Calculated properties

| Formula | Symmetry | Method | Result |
|---|---|---|---|
| NaAmNb4O12 | I4/mmm | r2SCAN | magnitude of the Am spin magnetic moment with spin-orbit coupling 5.51 Bohr magnetons; total spin magnetization with SOC 5.85 μB per formula unit |
| cubic Cu$_{3}$WO$_{6}$ | No. 205 | r2SCAN | magnitude of the Cu spin magnetic moment with spin-orbit coupling 0.61 Bohr magnetons |
| monoclinic K$_{3}$LiPtO$_{4}$ | No. 15 | r2SCAN | magnitude of the Pt spin magnetic moment with spin-orbit coupling 0.60 Bohr magnetons |
| cubic Np(BH$_{4}$)$_{3}$ | No. 226 | r2SCAN | magnitude of the Np spin magnetic moment with spin-orbit coupling 3.29 Bohr magnetons; total spin magnetization with SOC 3.89 μB per formula unit |
| tetragonal Ta$_{2}$FePt$_{9}$ | No. 123 | r2SCAN | magnitude of the Fe spin magnetic moment with spin-orbit coupling 3.44 Bohr magnetons |
| monoclinic PuVCl$_{6}$ | No. 12 | r2SCAN+U+rVV10 | magnitude of the Pu spin magnetic moment with spin-orbit coupling 4.19 Bohr magnetons; magnitude of the V spin magnetic moment with spin-orbit coupling 2.09 Bohr magnetons; total spin magnetization with SOC 6.85 μB per formula unit |
| rhombohedral MnIr$_{2}$Ga$_{4}$ | No. 166 | r2SCAN | magnitude of the Mn spin magnetic moment with spin-orbit coupling 3.63 Bohr magnetons; total spin magnetization with SOC 3.44 μB per formula unit |
| rhombohedral CrSbSe$_{2}$ | No. 166 | r2SCAN | magnitude of the Cr spin magnetic moment with spin-orbit coupling 2.85 Bohr magnetons |
| WFe2 | P63/mmc | r2SCAN | magnitude of the Fe spin magnetic moment with spin-orbit coupling 2.63 Bohr magnetons; total spin magnetization with SOC 5.20 μB per formula unit |
| monoclinic Na$_{2}$Mn$_{2}$PaTe$_{6}$ | No. 12 | r2SCAN+rVV10 | magnitude of the Mn spin magnetic moment with spin-orbit coupling 4.27 Bohr magnetons; magnitude of the Pa spin magnetic moment with spin-orbit coupling 0.28 Bohr magnetons; total spin magnetization with SOC 9.00 μB per formula unit |
| tetragonal Hf$_{2}$Co$_{2}$Ga | No. 127 | r2SCAN | magnitude of the Co spin magnetic moment with spin-orbit coupling 1.22 Bohr magnetons |
| Li2AgPuCl8 | P-1 | r2SCAN+rVV10 | magnitude of the Ag spin magnetic moment with spin-orbit coupling 0.35 Bohr magnetons; magnitude of the Pu spin magnetic moment with spin-orbit coupling 3.66 Bohr magnetons |